Task: estimate the r²SCAN result for rock-salt SrO in Fm-3m (+1% uniaxial strain along [110], other dimensions held).
Answer: energy relative to the unstrained cell 0.780 meV/atom and uniaxial stress, positive in tension 1.688 GPa